Calculated properties

Task: estimate the r²SCAN+U result for NaCuScCl6 in C2.
Answer: nearest neighbours (Cu–Cl) 2.32 Å, nearest neighbours (Sc–Cl) 2.41 Å and nearest neighbours (Na–Cl) 2.78 Å

Task: estimate the DFT-r2SCAN result for tetragonal Ti₂VMn₅B₂ in P4/mbm.
Answer: formation energy -0.4 eV/atom

Task: estimate the r²SCAN+U+rVV10 result for triclinic NaVI₄ in P1̄.
Answer: sizes of spin moments (with spin-orbit coupling, V) 2.08 μB and net spin moment (with spin-orbit coupling) 2.01 μB per formula unit

Task: estimate the r²SCAN+rVV10 result for tetragonal Rb₂PoBr₂Cl₄ in I4/m.
Answer: electron effective mass 0.73 m_e

Q: What does r²SCAN+rVV10 give for rhombohedral GaCr₃VTe₈ in R3m?
A: The sizes of spin moments (with spin-orbit coupling, Cr) is 3.08 μB, the sizes of spin moments (with spin-orbit coupling, V) is 2.00 μB, the sizes of spin moments (with spin-orbit coupling, Te) is 0.17 μB and the net spin moment (with spin-orbit coupling) is 10.16 μB per formula unit.

Task: estimate the DFT-r2SCAN result for cubic W₂Mn₂₁C₆ in Fm3̄m.
Answer: volume 11 Å³/atom

Task: estimate the DFT-r2SCAN result for monoclinic GeTa₂O₆ in Cc.
Answer: electrons per atom (filled shells, O 2p) 4.9 and band centre from the valence band top (filled shells, O 2p) -3.68 eV

Q: What does DFT-r2SCAN give for tetragonal Ba₂Rh₄InSn₃ in P4̄m2?
A: The plasma frequency is 3.45 eV, the rms Fermi velocity is 4.53 ×10⁵ m/s, the resistivity times mean free path is 19.7 ×10⁻¹⁶ Ω m², the lowest plasma frequency is 2.72 eV, the highest plasma frequency is 3.76 eV and the resistivity times mean free path along best axis is 16.0 ×10⁻¹⁶ Ω m².

Task: estimate the DFT-r2SCAN result for orthorhombic BaCa₂Au₄ in Immm (remark: metallic, and in good metals electrons carry most of the heat).
Answer: bulk over shear modulus 2.62, longitudinal sound speed 2.97 km/s, transverse sound speed 1.49 km/s, mean sound speed 1.67 km/s, Debye temperature 167 K and minimum lattice thermal conductivity 0.37 W/(m K)

Task: estimate the DFT-r2SCAN result for Yb2P2O7 in C2/m.
Answer: volume 13 Å³/atom

Q: What does DFT-r2SCAN give for Pr2SiO4(CO3) in P-1?
A: The formation energy is -3.0 eV/atom.

Q: What does r²SCAN+rVV10 give for trigonal BaCa₂Sb₂ in P3̄m1?
A: The electron density of states mass is 1.3 m_e, the effective density of conduction states at 300 K is 3.9e+19 per cm³, the distance to the next conduction band is 1.05 eV, the hole mass is 0.91 m_e, the hole density of states mass is 1.2 m_e and the effective density of valence states at 300 K is 3.4e+19 per cm³.